{"compound": "near-interface N_O in an a-HfO₂/a-InGaZn₄O₇ stack", "system": "a-InGaZn₄O₇ side of interface 1, d = 6.7 Å", "method": "r2SCAN meta-GGA", "remark": "one site in one model; a metastable level in HSE06; the glass itself may hold the carrier; the same calculation in HSE06 missed its lab check", "E(0/-1) − E_V, with E_V of amorphous InGaZn₄O₇ [eV]": 0.76}
{"compound": "H-decorated O vacancy near the interface of amorphous Al₂O₃ on amorphous InGaZn₄O₇", "system": "a-InGaZn₄O₇ side of interface 1, d = 2.2 Å", "method": "TASK", "remark": "one site in one model; the glass itself may hold the carrier; the passivant doesn't stay bonded at the defect; includes a wider rearrangement of the stack; its depth differs with its charge; the same calculation in HSE06 missed its lab check", "E(+3/+1) − E_V, with E_V of amorphous InGaZn₄O₇ [eV]": 0.77}